Simulation summary

Task: estimate the r²SCAN result for NiB4 (Cm).
Answer: modulus of rigidity (G) 99.2 GPa, Young's modulus (Y) 253 GPa, Poisson's ratio 0.28, mass per unit volume 4.49 g cm⁻³, bulk modulus B 156 GPa and universal anisotropy index (5G_V/G_R + K_V/K_R − 6) 6.0

Task: estimate the r²SCAN result for SrMgAu (P4/nmm).
Answer: modulus of rigidity (G) 15.1 GPa, Young's modulus (Y) 40.5 GPa, Poisson's ratio 0.34, mass per unit volume 6.38 g cm⁻³, bulk modulus B 42.3 GPa and universal anisotropy index (5G_V/G_R + K_V/K_R − 6) 0.40